First-principles data

In3PSb2 (Imm2, no. 44) by LDA -> θD^el 226.7 K